First-principles data

(100) ZrAu2 surface (space group I4/mmm), 3.5 Å thick film
functional: r²SCAN+SOC
density of electronic states g(E) within roughly 0.2 eV on either side of the Fermi level: 0.828 states/eV per atom

(110) Zr3Te surface (space group P4/mmm), 5.2 Å thick film
functional: DFT (PBEsol)
density of electronic states g(E) within roughly 0.2 eV on either side of the Fermi level: 1.530 states/eV per atom

(100) Co2Cu5 surface (space group Immm), 4.9 Å thick film
functional: r²SCAN+rVV10
remark: doubtful: the run may have ended in a false, metastable or unconverged electronic or spin state
density of electronic states g(E) within roughly 0.2 eV on either side of the Fermi level: 0.459 states/eV per atom
spin polarization near EF: -30.98 %
maximum spin magnetic moment on a single atom: 2.081 μB

TaNi4Ga (space group C2/m)
functional: DFT (PBEsol)
density of electronic states g(E) within roughly 0.2 eV on either side of the Fermi level: 0.517 states/eV per atom

Ta5W3 (space group P4/mmm), (110) surface, 6.8 Å film
functional: optB88-vdW
remark: doubtful
density of electronic states g(E) within roughly 0.2 eV on either side of the Fermi level: 0.872 states/eV per atom

Ca3Pd2Ag (space group P4/mmm)
functional: BEEF-vdW
density of electronic states g(E) within roughly 0.2 eV on either side of the Fermi level: 0.372 states/eV per atom

(100) Fr2WOCl5 surface (space group I4mm), 7.1 Å thick film
functional: HISS
density of electronic states g(E) within roughly 0.2 eV on either side of the Fermi level: 0.552 states/eV per atom

Pd6SnTe2 (space group I4mm), (100) surface, 4.0 Å film
functional: r2SCAN meta-GGA
density of electronic states g(E) within roughly 0.2 eV on either side of the Fermi level: 0.561 states/eV per atom

(010) Zr2IrP surface (space group P21/m), 5.7 Å thick film
functional: DFT (PBEsol)
density of electronic states g(E) within roughly 0.2 eV on either side of the Fermi level: 0.905 states/eV per atom

NaCl-type thulium monosulfide
functional: r2SCAN meta-GGA
remark: doubtful: the average over energy may be far from the value at the Fermi level itself, and can even change the other way
density of electronic states g(E) within roughly 0.2 eV on either side of the Fermi level: 2.693 states/eV per atom

ZrV3C4 (space group R-3m), (11-20) surface, 4.5 Å film
functional: DFT (PBEsol)
density of electronic states g(E) within roughly 0.2 eV on either side of the Fermi level: 0.567 states/eV per atom

In5N2PAs2 (space group Imm2)
functional: DFT-LDA
density of electronic states g(E) within roughly 0.2 eV on either side of the Fermi level: 0.041 states/eV per atom

BaCa3Pd (space group P63/mmc), (10-10) surface, 14.1 Å film
functional: r2SCAN meta-GGA
density of electronic states g(E) within roughly 0.2 eV on either side of the Fermi level: 0.885 states/eV per atom

(110) Y4AlSe2 surface (space group Cmcm), 7.6 Å thick film
functional: r²SCAN+SOC
density of electronic states g(E) within roughly 0.2 eV on either side of the Fermi level: 0.701 states/eV per atom

ScHfP2 (space group I41/amd)
functional: r2SCAN meta-GGA
density of electronic states g(E) within roughly 0.2 eV on either side of the Fermi level: 0.323 states/eV per atom

AgSn (space group I4/m)
functional: DFT (PBEsol)
density of electronic states g(E) within roughly 0.2 eV on either side of the Fermi level: 0.387 states/eV per atom

Y3PTe2 (space group P-3m1), (10-10) surface, 10.7 Å film
functional: AM05
density of electronic states g(E) within roughly 0.2 eV on either side of the Fermi level: 0.591 states/eV per atom

(001) TaW3Mo8 surface (space group Immm), 14.2 Å thick film
functional: r²SCAN+SOC
density of electronic states g(E) within roughly 0.2 eV on either side of the Fermi level: 0.688 states/eV per atom

(110) MgSc2Ni surface (space group P4/mmm), 4.5 Å thick film
functional: DFT (PBEsol)
density of electronic states g(E) within roughly 0.2 eV on either side of the Fermi level: 1.021 states/eV per atom

(110) MoNiCu2 surface (space group P4mm), 5.5 Å thick film
functional: DFT (PBEsol)
remark: doubtful
density of electronic states g(E) within roughly 0.2 eV on either side of the Fermi level: 0.987 states/eV per atom

Nb2Al3 (space group C2/m)
functional: DFT (PBEsol)
density of electronic states g(E) within roughly 0.2 eV on either side of the Fermi level: 0.480 states/eV per atom

(110) Pd2AgSb surface (space group Fm-3m), 11.4 Å thick film
functional: mBEEF
density of electronic states g(E) within roughly 0.2 eV on either side of the Fermi level: 0.511 states/eV per atom

(101) Y6In3O2 surface (space group I4/mmm), 13.7 Å thick film
functional: DFT (PBEsol)
density of electronic states g(E) within roughly 0.2 eV on either side of the Fermi level: 0.666 states/eV per atom

(10-10) PdNiIn3 surface (space group P-3m1), 15.4 Å thick film
functional: HSEsol
density of electronic states g(E) within roughly 0.2 eV on either side of the Fermi level: 0.308 states/eV per atom